crystal; symmetry; method; remark; formation energy per atom [eV atom⁻¹]
trigonal HfO6SiZr; P3m1; SCAN; doubtful: it includes the strain energy of another functional's geometry; -3.1